First-principles data

CsInTe2 (I-4m2) by r²SCAN => formation energy -0.89 eV per atom